We ran RPBE//rev-vdW-DF2 on the elementary step BHBr* + * → BH* + Br* on Mo(321) and found that its Ea from the adsorbed reactant is 0.00 eV.